{"compound": "film of cubic RuAl(100) on layered hexagonal MgMoN2(0001), lattice match 3", "method": "r²SCAN+rVV10", "remark": "this method failed a lab check: work of separation", "interfacial work of separation [J/m²]": 2.43}
{"compound": "R-3m PtCoO2(0001) on Pm-3m TmIn3(111), fit 2", "method": "r²SCAN+rVV10", "interfacial work of separation [J/m²]": 4.75, "closest atomic contact across the interface [angstrom]": 2.48, "junction contact potential [eV]": 1.24}